First-principles data

K2ThCu2S4 (C2/m, no. 12) (at 3 GPa) was studied in PET-OMat-S+D3(BJ) (machine-learned potential), where its wavenumber of the lowest-lying optical phonon at the Brillouin zone centre (negative if imaginary) equals 81.00 cm-1. La6N4SO (C2/m, no. 12) was studied in GGA-PBEsol, where its wavenumber of the lowest-lying optical phonon at the Brillouin zone centre (negative if imaginary) equals 60.77 cm-1. Within GGA-PBEsol, Ga4PAs2Sb (I-4) (-2% uniaxial strain along [110]) is found to have a wavenumber of the lowest-lying optical phonon at the Brillouin zone centre (negative if imaginary) of 68.97 cm-1. LaScPt2 (Amm2) (on the lattice of LaYPt2) was studied in r2SCAN meta-GGA, where its wavenumber of the lowest-lying optical phonon at the Brillouin zone centre (negative if imaginary) equals 33.42 cm-1. Heusler HfCo2Ga (uniaxially strained by -3% along [111]) was studied in GGA-PBEsol, where its wavenumber of the lowest-lying optical phonon at the Brillouin zone centre (negative if imaginary) equals 190.2 cm-1. Within GGA-PBEsol, BaMgPH (P63mc, no. 186) (ε_biax = -2% in the (0001) plane) is found to have a wavenumber of the lowest-lying optical phonon at the Brillouin zone centre (negative if imaginary) of 68.48 cm-1, a mean clamped-ion dielectric constant of 7.190 and an orientationally averaged refractive index in the long-wavelength limit of 2.681. Within GGA-PBEsol, Nb2Ru3Co (R-3m, no. 166) is found to have a wavenumber of the lowest-lying optical phonon at the Brillouin zone centre (negative if imaginary) of -126.0 cm-1. orthorhombic ruthenium diboride (shear strain of +1.5% between the [001] and [100] directions) was studied in PET-OMat-S (machine-learned potential), where its wavenumber of the lowest-lying optical phonon at the Brillouin zone centre (negative if imaginary) equals 166.8 cm-1. Within GGA-PBEsol, Ge2SiN4 (R3m, no. 160) is found to have a wavenumber of the lowest-lying optical phonon at the Brillouin zone centre (negative if imaginary) of 146.0 cm-1, a directionally averaged lattice thermal conductivity κL at 300 K of 42.34 W/m·K, a lattice thermal conductivity perpendicular to the c axis at 300 K of 42.26 W/m·K and an average lattice thermal conductivity of the isotopically pure crystal at 300 K of 44.56 W/m·K. CaMgAu2 (P4/mmm, no. 123) (shear strain of +2.4% between the [100] and [001] directions) was studied in GGA-PBEsol, where its wavenumber of the lowest-lying optical phonon at the Brillouin zone centre (negative if imaginary) equals 62.35 cm-1. Within PET-MAD-S 1.6 (machine-learned potential), MgHg3S4 (P-4m2) is found to have a wavenumber of the lowest-lying optical phonon at the Brillouin zone centre (negative if imaginary) of 21.85 cm-1, a directionally averaged lattice thermal conductivity κL at 300 K of 1.191 W/m·K, a lattice thermal conductivity perpendicular to the c axis at 300 K of 1.402 W/m·K, a c-axis lattice thermal conductivity at 300 K of 0.770 W/m·K and an average lattice thermal conductivity of the isotopically pure crystal at 300 K of 1.211 W/m·K. Within DFT-LDA, CdRhNiPb (F-43m, no. 216) is found to have a wavenumber of the lowest-lying optical phonon at the Brillouin zone centre (negative if imaginary) of 92.85 cm-1. Within DFT-LDA, ZrTe2 (zirconium ditelluride) (R-3m, no. 166) (ε_biax = -0.5% in the (0001) plane) is found to have a wavenumber of the lowest-lying optical phonon at the Brillouin zone centre (negative if imaginary) of 100.5 cm-1. 2H-vanadium diselenide (P63/mmc, no. 194) was studied in HSE06+D3(BJ), where its wavenumber of the lowest-lying optical phonon at the Brillouin zone centre (negative if imaginary) equals 33.08 cm-1. Sc2In3AlN6 (Cmmm) was studied in PET-OMAD-S (machine-learned potential), where its wavenumber of the lowest-lying optical phonon at the Brillouin zone centre (negative if imaginary) equals -189.2 cm-1. Within r2SCAN meta-GGA, Y3AgO6 (P2/m, no. 10) is found to have a wavenumber of the lowest-lying optical phonon at the Brillouin zone centre (negative if imaginary) of -150.7 cm-1, a mean clamped-ion dielectric constant of 5.023 and an orientationally averaged refractive index in the long-wavelength limit of 2.241. Within r2SCAN meta-GGA, Ag2InGaSeTe3 (P1, no. 1) (at 6 GPa) (remark: doubtful: this method may have relaxed the cell to another structure than the given one) is found to have a wavenumber of the lowest-lying optical phonon at the Brillouin zone centre (negative if imaginary) of 19.77 cm-1. Within rVV10, Ti3S2Te4 (P3m1) (at 6 GPa) is found to have a wavenumber of the lowest-lying optical phonon at the Brillouin zone centre (negative if imaginary) of 33.96 cm-1. Within GGA-PBEsol, Ca2AuSb (P4/mmm) is found to have a wavenumber of the lowest-lying optical phonon at the Brillouin zone centre (negative if imaginary) of 19.32 cm-1. Within GGA-PBEsol, CaZnGeSe4 (I-4) is found to have a wavenumber of the lowest-lying optical phonon at the Brillouin zone centre (negative if imaginary) of 58.49 cm-1, a mean clamped-ion dielectric constant of 6.648, an orientationally averaged refractive index in the long-wavelength limit of 2.578 and a birefringence (ne − no) of -0.157. IrPt4 (I4/m, no. 87) was studied in SevenNet-l3i5 (machine-learned potential), where its wavenumber of the lowest-lying optical phonon at the Brillouin zone centre (negative if imaginary) equals 78.22 cm-1. Ba4CaTe5 (R-3m, no. 166) was studied in optB88-vdW, where its wavenumber of the lowest-lying optical phonon at the Brillouin zone centre (negative if imaginary) equals 37.03 cm-1. Mg3Cd2HgTe6 (P3m1, no. 156) was studied in PET-MAD-S 1.6 (machine-learned potential), where its wavenumber of the lowest-lying optical phonon at the Brillouin zone centre (negative if imaginary) equals 15.78 cm-1. GaN (R3m) (at 2.5 GPa) was studied in GGA-PBEsol, where its wavenumber of the lowest-lying optical phonon at the Brillouin zone centre (negative if imaginary) equals 86.78 cm-1, its mean clamped-ion dielectric constant equals 5.903, its orientationally averaged refractive index in the long-wavelength limit equals 2.430 and its birefringence (ne − no) equals 0.016. In experiments on GaN (P63mc) at ambient pressure, the electronic permittivity is 5.5. In experiments on GaN (hexagonal, P63mc) at ambient pressure, the refractive index is 2.4. Within GGA-PBEsol, Sn2Si3Se6 (C2) is found to have a wavenumber of the lowest-lying optical phonon at the Brillouin zone centre (negative if imaginary) of -93.64 cm-1. ZrWB4 (Immm, no. 71) was studied in GGA-PBEsol, where its wavenumber of the lowest-lying optical phonon at the Brillouin zone centre (negative if imaginary) equals 149.1 cm-1. Al6P5As (Pmm2, no. 25) was studied in GGA-PBEsol, where its wavenumber of the lowest-lying optical phonon at the Brillouin zone centre (negative if imaginary) equals 78.92 cm-1. Within PET-OMAD-S (machine-learned potential), YInCu (I4mm, no. 107) is found to have a wavenumber of the lowest-lying optical phonon at the Brillouin zone centre (negative if imaginary) of 109.1 cm-1. Within SevenNet-0 (machine-learned potential), In3Al2GaSb6 (P31m) (+1.5% biaxial strain in the (0001) plane) is found to have a wavenumber of the lowest-lying optical phonon at the Brillouin zone centre (negative if imaginary) of 44.69 cm-1. Ti2VSi2 (P4/mbm, no. 127) (uniaxially strained by -0.5% along [110]) was studied in r2SCAN meta-GGA, where its wavenumber of the lowest-lying optical phonon at the Brillouin zone centre (negative if imaginary) equals 148.6 cm-1. Ge2In2Te5 (P-3m1) was studied in rVV10, where its wavenumber of the lowest-lying optical phonon at the Brillouin zone centre (negative if imaginary) equals 26.27 cm-1. Within HSE12, HfRh2Co (P4/mmm, no. 123) is found to have a wavenumber of the lowest-lying optical phonon at the Brillouin zone centre (negative if imaginary) of 139.2 cm-1.